In the lab, SnBr2 (Pnma) shows a formation enthalpy of -63.6 kcal/mol (single crystal, 298 K). r2SCAN+rVV10 predicts that SnBr₂ (P3̄m1) has a ΔEf of -0.78 eV atom⁻¹.

As measured, AgNO3 (Pbca) has a formation enthalpy of -124.4 kJ/mol (298 K). r2SCAN+rVV10 gives AgNO₃ (R3̄c) a ΔEf of -0.33 eV atom⁻¹.

r2SCAN meta-GGA predicts that Li₂RhCu (R3̄m) has a ΔEf of -0.07 eV atom⁻¹.

r2SCAN+rVV10 predicts that RbCl₃ (Pnnm) has a ΔEf of -1.28 eV atom⁻¹.

r2SCAN meta-GGA gives defect chalcopyrite ZnGa₂Se₄ a ΔEf of -0.77 eV atom⁻¹.

r2SCAN meta-GGA gives RbTl(SeO₄)₂ (P321) a ΔEf of -0.95 eV atom⁻¹.

HSE06 hybrid DFT gives Ba2SrF6 (Immm) a ΔEf of -4.04 eV atom⁻¹.

r2SCAN meta-GGA predicts that ZrZnGa₂ (P4/mmm) has a ΔEf of -0.53 eV atom⁻¹.